DFT results

CO on the Co(0001) surface covered by one monolayer of H occupying fcc threefold hollows, coverage 1.19 per nm², intact
functional: RPBE
shortest bond from adsorbate C to surface Co: 1.99 Å